Simulation summary

We ran r²SCAN on DyOs2SiC (space group Cmcm) and found that its ΔEf is -0.60 eV atom⁻¹. We ran r²SCAN on K2MgAs2O7 (space group P-421m) and found that its ΔEf is -1.96 eV atom⁻¹.